DFT results

| formula | symmetry | functional | theoretical band gap [eV] | observed |
|---|---|---|---|---|
| orthorhombic Sr2Ge | Pnma, no. 62 | r2SCANh | 1.04 | - |
| Zn16Hf7TiO32 | C2/m, no. 12 | r2SCANh | 4.16 | - |
| In4SnSe8 | R3m | HSE | 0.45 | - |
| ZnO | - | DD-RSH-CAM with spin-orbit coupling | 3.90 | band gap = 3.3 eV (adamantine, 300 K) |